DFT results

HSE06+D3 predicts that CS2 in Cmce (under 1 GPa) has an onset of strong absorption (10 per μm) of 4.075 eV, a reflectance at 589 nm of 13.95 %, a refractive index at 589 nm of 2.192, an extinction coefficient at 589 nm of 0.000, a refractive index at 193 nm of 0.247 and an extinction coefficient at 193 nm of 0.800.